First-principles data

| compound | case | functional | remark | result |
|---|---|---|---|---|
| amorphous InGaZnO4 quenched at 3 K/ps | Ga atom (bonded to 5 O and 1 H; to 5 O without the defect; 2.03 Å from the defect) at interstitial H (charge -1; as H on metal; nearest metals Zn at 1.8 Å, Zn at 2.0 Å, Ga at 2.0 Å, Ga at 2.8 Å and Zn at 3.1 Å) | HSE06 on r2SCAN geometries | such values missed their lab check; a learned potential made the glass; usually not the lowest form at this charge | quadrupole coupling C_Q of ⁷¹Ga 13.5 MHz |
| a-Ga2O3 | Ga atom (bonded to 6 O at 1.90 to 2.24 Å), defect-free, melt-quenched sample 2 | HSE06 on r2SCAN geometries | such values missed their lab check; a learned potential made the glass | quadrupole coupling C_Q of ⁷¹Ga -14.0 MHz |
| amorphous In-Ga-Zn-O (In:Ga:Zn = 5:1:6) | Ga atom (bonded to 4 O at 1.81 to 1.88 Å), defect-free, melt-quenched sample 2 | DFT (r2SCAN) | such values missed their lab check; a learned potential made the glass | quadrupole coupling C_Q of ⁷¹Ga -23.0 MHz; field-gradient asymmetry η 0.85 |
| amorphous In-Ga-Zn-O (In:Ga:Zn = 1:2:1) | Ga atom (bonded to 5 O; 2.56 Å from the defect) at interstitial H (charge -1; as a hydroxyl; nearest metals Ga at 2.5 Å, Ga at 2.6 Å, Ga at 2.9 Å, Ga at 3.0 Å and Zn at 3.2 Å) | LAK on r2SCAN geometries | such values missed their lab check; a learned potential made the glass; metals trap two of the electrons, and in HSE06 such forms are almost never as stable as charge +1 | quadrupole coupling C_Q of ⁷¹Ga -12.7 MHz |
| amorphous In-Ga-Zn-O (In:Ga:Zn = 3:1:2) | Ga atom (bonded to 4 O; 3.41 Å from the defect) at an O vacancy holding one H (charge +1; as H on metal; the missing O was bonded to 2 In and 1 Ga; nearest metals Ga at 1.8 Å, In at 2.2 Å, In at 2.4 Å, Ga at 3.4 Å and Zn at 3.5 Å) | HSE06 on r2SCAN geometries | such values missed their lab check; a learned potential made the glass | quadrupole coupling C_Q of ⁷¹Ga -18.9 MHz |
| amorphous In-Ga-Zn oxide (In:Ga:Zn = 2:1:1) | Ga atom (bonded to 4 O; 2.35 Å from the defect) at interstitial H (charge +1; as a hydroxyl; nearest metals Ga at 2.3 Å, In at 2.4 Å, Ga at 2.5 Å, Ga at 2.8 Å and In at 3.0 Å) | LAK on r2SCAN geometries | such values missed their lab check; a learned potential made the glass | quadrupole coupling C_Q of ⁷¹Ga -15.1 MHz |
| amorphous Ga-Zn oxide (Ga:Zn = 5:1) | Ga atom (neighbours O at 1.75, 1.78 and 1.82 Å; nearest metal Ga at 3.01 Å; 2.43 Å from the defect) at an O vacancy (charge +2; the missing O was bonded to 2 Ga and 2 Zn; nearest metals Ga at 2.2 Å, Ga at 2.4 Å, Zn at 2.5 Å, Zn at 2.7 Å and Ga at 3.0 Å) | DFT (r2SCAN) | such values missed their lab check; a learned potential made the glass; includes a lasting rearrangement of the glass | quadrupole coupling C_Q of ⁷¹Ga 59.1 MHz; field-gradient asymmetry η 0.49 |
| amorphous In-Ga-Zn-O (In:Ga:Zn = 2:2:1) | Ga atom (bonded to 5 O; 3.77 Å from the defect) at interstitial H (charge -1; as H on metal; nearest metals In at 1.9 Å, In at 2.0 Å, In at 2.2 Å, Zn at 2.9 Å and Ga at 3.2 Å) | LAK on r2SCAN geometries | such values missed their lab check; a learned potential made the glass; usually not the lowest form at this charge | quadrupole coupling C_Q of ⁷¹Ga 13.9 MHz |
| amorphous In-Ga-O with In:Ga = 1:1 | Ga atom (bonded to 4 O; 3.54 Å from the defect) at an O vacancy (charge 0; the missing O was bonded to 2 In and 1 Ga; nearest metals In at 1.8 Å, In at 2.3 Å, Ga at 3.0 Å, Ga at 3.1 Å and Ga at 3.3 Å) | HSE06 on r2SCAN geometries | such values missed their lab check; a learned potential made the glass | quadrupole coupling C_Q of ⁷¹Ga -18.5 MHz |
| amorphous In-Ga-Zn-O (In:Ga:Zn = 10:1:1) | Ga atom (bonded to 4 O; 2.69 Å from the defect) at interstitial H (charge +1; as a hydroxyl; nearest metals In at 2.6 Å, In at 2.6 Å, Ga at 2.7 Å, In at 3.1 Å and Zn at 3.2 Å) | DFT (r2SCAN) | such values missed their lab check; a learned potential made the glass | quadrupole coupling C_Q of ⁷¹Ga 9.9 MHz; field-gradient asymmetry η 0.52 |
| amorphous In-Ga-O with In:Ga = 1:2 | Ga atom (bonded to 5 O; 3.52 Å from the defect) at interstitial H (charge +1; as a hydroxyl; nearest metals Ga at 2.5 Å, Ga at 2.5 Å, Ga at 2.7 Å, Ga at 3.3 Å and Ga at 3.5 Å) | DFT (r2SCAN) | such values missed their lab check; a learned potential made the glass; the sign means little, as η is near 1 | quadrupole coupling C_Q of ⁷¹Ga 22.6 MHz; field-gradient asymmetry η 0.92 |
| amorphous In-Ga-Zn oxide (In:Ga:Zn = 1:3:2) | Ga atom (bonded to 4 O at 1.78 to 1.88 Å), defect-free, quenched sample 3 | HSE06 on r2SCAN geometries | such values missed their lab check; a learned potential made the glass | quadrupole coupling C_Q of ⁷¹Ga -19.4 MHz |
| amorphous In-Ga-Zn oxide (In:Ga:Zn = 3:1:1) | Ga atom (bonded to 5 O at 1.87 to 2.16 Å), defect-free, quenched sample 4 | r2SCAN with semicore states | such values missed their lab check; a learned potential made the glass | quadrupole coupling C_Q of ⁷¹Ga -15.3 MHz |
| amorphous Ga-Zn oxide (Ga:Zn = 2:1) | Ga atom (bonded to 4 O at 1.84 to 1.87 Å), defect-free, quenched sample 1 | HSE06 on r2SCAN geometries | such values missed their lab check; a learned potential made the glass | quadrupole coupling C_Q of ⁷¹Ga 20.2 MHz |
| amorphous In-Ga-O with In:Ga = 3:1 | Ga atom (bonded to 5 O; 2.27 Å from the defect) at interstitial H (charge -1; as H on metal; nearest metals In at 1.7 Å, Ga at 2.3 Å, In at 3.0 Å, Ga at 3.2 Å and Ga at 3.2 Å) | DFT (r2SCAN) | such values missed their lab check; a learned potential made the glass; the structure isn't a minimum in HSE06; usually not the lowest form at this charge; includes a lasting rearrangement of the glass | quadrupole coupling C_Q of ⁷¹Ga -10.9 MHz; field-gradient asymmetry η 0.58 |
| amorphous Ga-Zn oxide (Ga:Zn = 1:2) | Ga atom (bonded to 4 O; 3.62 Å from the defect) at an O vacancy (charge +2; the missing O was bonded to 2 Ga and 2 Zn; nearest metals Ga at 2.1 Å, Zn at 2.4 Å, Zn at 2.8 Å, Ga at 3.0 Å and Zn at 3.4 Å) | LAK on r2SCAN geometries | such values missed their lab check; a learned potential made the glass; includes a lasting rearrangement of the glass | quadrupole coupling C_Q of ⁷¹Ga 22.5 MHz |
| amorphous Ga-Zn-O with Ga:Zn = 1:5 | Ga atom (bonded to 4 O; 3.84 Å from the defect) at an O vacancy holding one H (charge +1; as H on metal; the missing O was bonded to 1 Ga and 2 Zn; nearest metals Ga at 1.9 Å, Zn at 2.0 Å, Zn at 2.6 Å, Zn at 2.8 Å and Zn at 2.9 Å) | DFT (r2SCAN) | such values missed their lab check; a learned potential made the glass; includes a lasting rearrangement of the glass | quadrupole coupling C_Q of ⁷¹Ga 10.1 MHz; field-gradient asymmetry η 0.79 |
| amorphous In-Ga-Zn-O (In:Ga:Zn = 3:2:1) | Ga atom (with a share of the trapped electrons; neighbours O at 1.89, 1.91 and 1.94 Å; nearest metal Zn at 2.70 Å; 1.74 Å from the defect) at an O vacancy (charge 0; the missing O was bonded to 2 In, 1 Ga and 1 Zn; nearest metals Zn at 1.7 Å, Ga at 1.7 Å, In at 2.6 Å, In at 3.0 Å and In at 3.7 Å) | HSE06 on r2SCAN geometries | such values missed their lab check; a learned potential made the glass | quadrupole coupling C_Q of ⁷¹Ga 20.0 MHz; field-gradient asymmetry η 0.41 |
| amorphous In-Ga-Zn-O (In:Ga:Zn = 1:1:2) | Ga atom (bonded to 4 O at 1.82 to 1.91 Å), defect-free, melt-quenched sample 2 | HSE06 on r2SCAN geometries | such values missed their lab check; a learned potential made the glass; the sign means little, as η is near 1 | quadrupole coupling C_Q of ⁷¹Ga -13.4 MHz |
| amorphous In-Ga-Zn-O (In:Ga:Zn = 4:2:3) | Ga atom (bonded to 4 O; 3.70 Å from the defect) at an O vacancy (charge +2; the missing O was bonded to 1 Ga and 2 Zn; nearest metals Zn at 2.0 Å, Ga at 2.1 Å, Zn at 2.3 Å, In at 3.5 Å and Ga at 3.6 Å) | HSE06 on r2SCAN geometries | such values missed their lab check; a learned potential made the glass | quadrupole coupling C_Q of ⁷¹Ga -16.7 MHz |
| amorphous In-Ga-O with In:Ga = 1:5 | Ga atom (bonded to 5 O at 1.84 to 2.05 Å), defect-free, melt-quenched sample 2 | LAK on r2SCAN geometries | such values missed their lab check; a learned potential made the glass | quadrupole coupling C_Q of ⁷¹Ga 18.3 MHz |
| amorphous In-Ga-Zn oxide (In:Ga:Zn = 1:4:1) | Ga atom (bonded to 4 O; 2.93 Å from the defect) at an O vacancy holding two H (charge 0; as two H on metals; the missing O was bonded to 1 In and 2 Ga; nearest metals Ga at 2.1 Å, Ga at 2.4 Å, In at 2.5 Å, Ga at 2.9 Å and Ga at 3.3 Å) | LAK on r2SCAN geometries | such values missed their lab check; a learned potential made the glass | quadrupole coupling C_Q of ⁷¹Ga -11.4 MHz |